Au5In (R32); r2SCAN; heat of formation -0.09 eV per atom